Calculated properties

- Si-terminated C54-TiSi2(111) with an adlayer of SiF, slab cell with a surface area of 1.36 nm²: rev-vdW-DF2 (remark: the surface itself rearranges; at best metastable in rev-vdW-DF2) work function (13.2 per nm²) 6.30 eV, mean Bader charge per adsorbate (13.2 per nm²) -0.12 e
- NbSi2 (niobium disilicide) in P6222, freestanding 0.37 nm (10-10) film, 5-atomic-layer slab with two Si-terminated surfaces, each cleaved 0.66 Å above the underlying Si layer: PBEsol on rescaled r2SCAN geometries (remark: this method missed its lab check on elements' work functions) work function 4.60 eV
- half-monolayer (2×1)-O structure on Mo(110), with O in threefold-coordinated hollows, after adsorbing Cl at an areal density of 10.7 × 10¹⁴ cm⁻², 1.12 nm² slab cell: rev-vdW-DF2//r2SCAN+rVV10 (remark: a rebuilt layer, which a real surface needn't reach; r2SCAN+rVV10 missed its lab check on level shifts) work function 6.09 eV, change in work function from the unmodified surface 0.76 eV
- Mg(0001) substrate with a pseudomorphic V coating, 2 ML: r2SCAN+rVV10 work function 3.50 eV, shortest distance from the first layer to substrate Mg 3.00 Å, magnitude of the top layer's Hirshfeld spin moment per atom 2.32 μB, top layer's d-band centre relative to the Fermi level 1.07 eV
- NiAl (nickel monoaluminide) in Pm-3m, freestanding 0.72 nm (100) film, ordered array of 6.1 oxygen adatoms per nm² on the upper face of 5 atomic layers ending in aluminum on both sides: PBEsol on rescaled r2SCAN geometries (remark: this method missed its lab check on elements' work functions) work function (mean of the top and bottom faces) 4.70 eV
- Al3Sc (scandium trialuminide) in Pm-3m, isolated [110] wire in vacuum, 0.95 nm in diameter,, Al18Sc6 per period, 24 atoms in total: r2SCAN meta-GGA (remark: this method missed its lab check on elements' work functions) work function 3.85 eV
- Mo3Al in Pm-3n, isolated [111] wire in vacuum, 0.6 nm in diameter,, Al4Mo12 per period, 16 atoms in total: RPBE on rescaled r2SCAN geometries (remark: this method missed its lab check on elements' work functions) work function 3.72 eV
- an adlayer of Al(CH3) on Ir(211), 1.09 nm² cell: rev-vdW-DF2 (remark: a forced packing, past saturation) work function (11.9 per nm²) 4.20 eV, mean Bader charge per adsorbate (11.9 per nm²) 1.32 e, work function (12.8 per nm²) 4.00 eV, mean Bader charge per adsorbate (12.8 per nm²) 1.31 e
- O-covered Al(111) at a coverage of 10.9 O atoms/nm², starting from the clean surface, 0.83 nm² slab cell: r2SCAN+rVV10 (remark: this method missed its lab check on level shifts) work function 4.54 eV, change in work function from the unmodified surface 0.35 eV
- Os(0001) substrate with a pseudomorphic Pt coating, 2 ML: r2SCAN+rVV10 work function 5.83 eV, shortest distance from the first layer to substrate Os 2.74 Å, Bader charge per atom of the first layer -0.08 e, magnitude of the top layer's Hirshfeld spin moment per atom 0.00 μB, top layer's d-band centre relative to the Fermi level -2.35 eV
- pseudomorphic Ni on graphene, 1 ML coverage: r2SCAN+rVV10 work function 4.63 eV, shortest distance from the first layer to substrate C 3.25 Å, Bader charge per atom of the first layer 0.01 e, magnitude of the top layer's Hirshfeld spin moment per atom 0.94 μB, top layer's d-band centre relative to the Fermi level -1.83 eV
- VSi2 (vanadium disilicide) in P6222, freestanding 0.74 nm (10-10) film, 11-atomic-layer slab with two Si-terminated surfaces, each cleaved 0.64 Å above the underlying Si layer: PBEsol on rescaled r2SCAN geometries (remark: this method missed its lab check on elements' work functions) work function 4.37 eV
- I-covered Cu(111) at a coverage of 4.6 I atoms/nm², starting from the clean surface, 0.66 nm² slab cell: RPBE//r2SCAN+rVV10 (remark: r2SCAN+rVV10 missed its lab check on level shifts) work function 4.46 eV, change in work function from the unmodified surface -0.20 eV
- Co (cobalt) in Fm-3m, freestanding 0.73 nm (110) film, 6 ML thick: RPBE on rescaled PBEsol geometries (remark: this method missed its lab check on elements' work functions) work function 4.17 eV
- IrSi (iridium monosilicide) in Pnma, isolated [100] wire in vacuum, 0.44 nm in diameter,, Ir3Si3 per period, 6 atoms in total: r2SCAN meta-GGA (remark: this method missed its lab check on elements' work functions; partly reconstructed from the ideal cut; magnetic here, unlike the bulk, perhaps spuriously; counted from a Fermi level inside its gap) work function 4.53 eV
- pseudomorphic Mg on monolayer WSe2, 2 monolayers: r2SCAN+rVV10 work function 3.37 eV, shortest distance from the first layer to substrate Se 2.80 Å, magnitude of the top layer's Hirshfeld spin moment per atom 0.00 μB
- Cl-covered TiN(100) surface with N/Ti termination (atomic Cl adlayer), slab cell with a surface area of 1.07 nm²: rev-vdW-DF2 work function (0.9 per nm²) 4.11 eV, mean Bader charge per adsorbate (0.9 per nm²) -0.68 e, work function (3.7 per nm²) 5.66 eV, mean Bader charge per adsorbate (3.7 per nm²) -0.57 e, work function (5.6 per nm²) 6.08 eV, mean Bader charge per adsorbate (5.6 per nm²) -0.53 e
- SiF adlayer on Si-terminated TaSi2(10-12), slab cell with a surface area of 1.53 nm²: rev-vdW-DF2 work function (0.7 per nm²) 5.07 eV, mean Bader charge per adsorbate (0.7 per nm²) -0.30 e, work function (2.0 per nm²) 5.28 eV, mean Bader charge per adsorbate (2.0 per nm²) -0.27 e, work function (3.9 per nm²) 5.56 eV, mean Bader charge per adsorbate (3.9 per nm²) -0.25 e
- layer of NO adsorbed on the silicon-terminated (210) face of TiSi (indexed with b < c < a), slab cell with a surface area of 0.97 nm²: rev-vdW-DF2 (remark: the surface itself rearranges; at best metastable in rev-vdW-DF2) work function (12.3 per nm²) 6.66 eV, mean Bader charge per adsorbate (12.3 per nm²) -1.52 e
- CoAl in Pm-3m, free-standing 3.99 nm thick (110) film, 20 atomic layers: DFT (PBEsol) (remark: this method missed its lab check on elements' work functions) work function 4.95 eV
- RuAl (ruthenium aluminide) in Pm-3m, freestanding 1.12 nm (111) film, ordered array of 6.5 chlorine adatoms per nm² on the upper face of 13 atomic layers ending in aluminum on both sides: RPBE on rescaled r2SCAN geometries (remark: this method missed its lab check on elements' work functions) work function (mean of the top and bottom faces) 4.68 eV
- H-covered Pt(111) at a coverage of 11.2 H atoms/nm², starting from the clean surface, 0.80 nm² slab cell: RPBE//r2SCAN+rVV10 (remark: r2SCAN+rVV10 missed its lab check on level shifts; r2SCAN+rVV10's magnetism here may be an artefact) work function 5.09 eV, change in work function from the unmodified surface -0.41 eV
- pseudomorphic Ru on V(100), 2 monolayers: r2SCAN+rVV10 (remark: the slab's magnetism may be an artefact) work function 4.75 eV, shortest distance from the first layer to substrate V 2.55 Å, Bader charge per atom of the first layer -0.63 e, magnitude of the top layer's Hirshfeld spin moment per atom 1.48 μB, top layer's d-band centre relative to the Fermi level -1.20 eV
- RuSi (ruthenium monosilicide) in Pm-3m, isolated [100] wire in vacuum, 0.57 nm in diameter,, Ru3Si3 per period, 6 atoms in total: RPBE on rescaled r2SCAN geometries (remark: this method missed its lab check on elements' work functions) work function 4.03 eV
- an adlayer of atomic Co on Co/Si-terminated CoSi(100), 1.17 nm² cell: rev-vdW-DF2 (remark: lies above a mixture of thinner and denser layers in rev-vdW-DF2) work function (17.9 per nm²) 4.93 eV, mean Bader charge per adsorbate (17.9 per nm²) -0.07 e
- pseudomorphic Nb on bare TiC(100), 2 monolayers: r2SCAN+rVV10 work function 4.13 eV, shortest distance from the first layer to substrate C 2.19 Å, Bader charge per atom of the first layer 0.41 e, magnitude of the top layer's Hirshfeld spin moment per atom 0.00 μB, top layer's d-band centre relative to the Fermi level 0.77 eV
- WSi2 (tungsten disilicide) in I4/mmm, isolated [100] wire in vacuum, 1.06 nm in diameter,, W7Si14 per period, 21 atoms in total: PBEsol on rescaled r2SCAN geometries (remark: this method missed its lab check on elements' work functions) work function 4.81 eV
- Ag(111) substrate with a pseudomorphic Ti coating, 1 ML coverage: r2SCAN+rVV10 work function 4.42 eV, shortest distance from the first layer to substrate Ag 2.88 Å, Bader charge per atom of the first layer 0.37 e, magnitude of the top layer's Hirshfeld spin moment per atom 1.08 μB, top layer's d-band centre relative to the Fermi level 1.05 eV
- Ir(111) substrate with a pseudomorphic Ag coating, 3 ML: r2SCAN+rVV10 work function 4.79 eV, shortest distance from the first layer to substrate Ir 2.87 Å, Bader charge per atom of the first layer 0.07 e, magnitude of the top layer's Hirshfeld spin moment per atom 0.00 μB, top layer's d-band centre relative to the Fermi level -4.58 eV
- adlayer of EtCp on Si-terminated CoSi2(111), slab cell with a surface area of 1.12 nm²: rev-vdW-DF2 work function (3.6 per nm²) 3.87 eV, mean Bader charge per adsorbate (3.6 per nm²) -0.84 e
- H-covered NiSi(111) surface with Ni/Si termination (atomic H adlayer), slab cell with a surface area of 1.16 nm²: rev-vdW-DF2 (remark: the surface itself rearranges) work function (10.4 per nm²) 4.81 eV, mean Bader charge per adsorbate (10.4 per nm²) -0.53 e, work function (23.3 per nm²) 4.59 eV, mean Bader charge per adsorbate (23.3 per nm²) -0.47 e
- MoSi2 (molybdenum disilicide) in I4/mmm, isolated [110] wire in vacuum, 0.47 nm in diameter,, Mo2Si4 per period, 6 atoms in total: r2SCAN meta-GGA (remark: this method missed its lab check on elements' work functions; partly reconstructed from the ideal cut; magnetic here, unlike the bulk, perhaps spuriously) work function 4.55 eV